DFT results

HSE06 run on P on Si's site with added H near the interface of HfO2 on Si(001), 8.5 Å into the Si from interface 1, the upper (001) face of Si against HfO2 (remark: one site in one model; the passivant doesn't stay bonded at the defect; not checked against measurements) finished: binding energy Eb with respect to a free H atom (EF at the Si VBM, Eb > 0 if bound) = 1.03 eV, binding energy relative to an isolated H atom with the Fermi level at Si midgap (positive = bound) = 1.07 eV, dissociation energy to release a free H atom with the Fermi level at the CBM of Si (positive if bound) = 1.64 eV
r2SCAN run on P on Si's site with added H near the interface of HfO2/SiO2 on Si(001), depth 7.2 Å in the Si, upper (001) face against SiO₂, interface 1 (remark: one site in one model; not checked against measurements) finished: E_bind of H (isolated-atom reference, positive = stable against loss of the atom), same charge +1 with and without the atom = 0.86 eV